Calculated properties

We ran GGA-PBEsol on rutile TiO₂–ZrO₂ with (101) superlattice ordering (alternating 1 and 3 cation planes, zero stress, space group Pc, ideal rutile axes) (remark: not checked against measurements; the cell is polar, so this may be a frozen ferroelectric's response; undoped rutile TiO2 comes out much too soft) and found that its point-charge polarization with formal ionic charges is 9.0 μC/cm². When anatase-type TiO₂ doped with 1 Ti-site Sc and 1 O-site Cl per 16 formula units (lowest-energy configuration found, zero stress, space group Pm, axes of the ideal anatase cell with a ≤ b) is calculated with GGA-PBEsol (remark: not checked against measurements; the cell is polar, so this may be a frozen ferroelectric's response; includes local shifts around the defects), the point-charge polarization with formal ionic charges is 5.3 μC/cm². We ran r²SCAN+rVV10 on an anatase cell of 16 TiO₂ units with 1 La and 1 P occupying Ti positions (most stable of the configurations tested, unstressed, P1 space group, axes in the ideal anatase setting with a ≤ b) (remark: not checked against measurements; the cell is polar, so this may be a frozen ferroelectric's response; includes local shifts around the defects) and found that its point-charge polarization with formal ionic charges is 7.2 μC/cm². When SrZrO₃ perovskite with 2 Bi on Sr sites and 1 strontium vacancy per 8 f.u. (unstressed, most stable arrangement identified, Pm space group, pseudo-cubic notation with a ≤ b ≤ c) is calculated with GGA-PBEsol (remark: not checked against measurements; the cell is polar, so this may be a frozen ferroelectric's response; includes local shifts around the defects), the point-charge polarization with formal ionic charges is 10.4 μC/cm².